DFT results

Formula	Symmetry	Case	Method	Remark	Result
IrCoPtAl	P4mm	(110) surface, 3.9 Å film	r2SCAN	-	density of states within about 0.2 eV of the Fermi level 0.655 states/eV per atom; largest spin moment on one atom 2.155 μB
(11-20) Ag1 Au2 Ca1 Zn2 surface	P-3m1	film 8.9 angstroms in thickness	LDA	doubtful	density of states within about 0.2 eV of the Fermi level 0.413 states/eV per atom
Au1 Co2 Cu1 Sn4	P-3m1	-	r2SCAN+SOC	-	density of states within about 0.2 eV of the Fermi level 0.570 states/eV per atom
(1 1 0) Al1 Cr1 surface	Imma	film 8.6 angstroms in thickness	LDA	doubtful	density of states within about 0.2 eV of the Fermi level 0.760 states/eV per atom; spin polarisation near the Fermi level 5.12 %; largest spin moment on one atom 2.827 μB
(1 1 0) Cu2 Pd1 Ti2 surface	P4/nmm	film 9.0 angstroms in thickness	r2SCAN	-	density of states within about 0.2 eV of the Fermi level 0.649 states/eV per atom
Hf1 S2 Te2 V1	P2/m	-	LDA	-	density of states within about 0.2 eV of the Fermi level 0.666 states/eV per atom; spin polarisation near the Fermi level 54.53 %; largest spin moment on one atom 1.063 μB
MnFe3PtPd	-	(110) film, about 8 Å thick (on the ordered crystal's own axes)	PBEsol	doubtful	density of states within about 0.2 eV of the Fermi level 1.053 states/eV per atom; spin polarisation near the Fermi level -35.35 %; largest spin moment on one atom 3.347 μB
(11-20) Ba1 P2 Zr1 surface	R-3m	film 5.9 angstroms in thickness	PBEsol	-	density of states within about 0.2 eV of the Fermi level 0.621 states/eV per atom
Co3 Ni2 Pd1	P-6m2	-	HSE06	-	density of states within about 0.2 eV of the Fermi level 0.449 states/eV per atom; spin polarisation near the Fermi level -52.57 %; largest spin moment on one atom 2.178 μB
Cu8 Ge1	I4/mmm	-	HSE06	-	density of states within about 0.2 eV of the Fermi level 0.212 states/eV per atom
Nb2RuTe4	-	(110) film, about 11 Å thick (on the ordered crystal's own axes), with Se for the outermost Te	r2SCAN	-	density of states within about 0.2 eV of the Fermi level 0.315 states/eV per atom
(1 0 0) Ba1 Ir1 Rh1 Sn2 surface	P4/nmm	film 6.9 angstroms in thickness	r2SCAN	-	density of states within about 0.2 eV of the Fermi level 0.571 states/eV per atom
Al1 Rh1 Ru1 Si1	F-43m	-	HSE06	-	density of states within about 0.2 eV of the Fermi level 0.194 states/eV per atom; mean Fermi velocity 4.144 10⁵ m/s
(1 0 0) Ag1 Sb1 Se3 surface	C2/m	film 20.4 angstroms in thickness	LDA	-	density of states within about 0.2 eV of the Fermi level 0.552 states/eV per atom
NbW4	C2/m	-	optB88-vdW	-	density of states within about 0.2 eV of the Fermi level 0.416 states/eV per atom
(1 0 0) Mn1 Ni5 surface	Cmmm	film 3.5 angstroms in thickness	r2SCAN	-	density of states within about 0.2 eV of the Fermi level 1.262 states/eV per atom; spin polarisation near the Fermi level -71.52 %; largest spin moment on one atom 4.163 μB
Pd1 Pt2	I4/mmm	-	PBEsol	-	density of states within about 0.2 eV of the Fermi level 1.880 states/eV per atom; mean Fermi velocity 3.426 10⁵ m/s
As1 S2 Y3	P-3m1	-	r2SCAN+rVV10	-	density of states within about 0.2 eV of the Fermi level 0.357 states/eV per atom
In1 Pd4 Sb3	Imm2	-	PBEsol	-	density of states within about 0.2 eV of the Fermi level 0.472 states/eV per atom
Zr2ZnC	Cmcm	-	PBEsol	-	density of states within about 0.2 eV of the Fermi level 0.475 states/eV per atom
(1 1 0) Co1 Ge1 Sn1 surface	F-43m	film 18.7 angstroms in thickness	r2SCAN+rVV10	doubtful: the k-mesh, or the interpolation on it, may be too coarse	density of states within about 0.2 eV of the Fermi level 0.576 states/eV per atom
(1 0 1) Mo4 Nb5 Ru1 surface	P4/mmm	film 12.5 angstroms in thickness	HISS	-	density of states within about 0.2 eV of the Fermi level 0.577 states/eV per atom
TiNiZnIn	F-43m	(110) surface, 6.6 Å film	PBEsol	-	density of states within about 0.2 eV of the Fermi level 0.781 states/eV per atom
Li3 Pr1 Sb2	P-3m1	-	PBEsol+U+SOC	-	density of states within about 0.2 eV of the Fermi level 0.075 states/eV per atom; largest spin moment on one atom 1.882 μB; largest orbital moment on one atom, in size 1.361 μB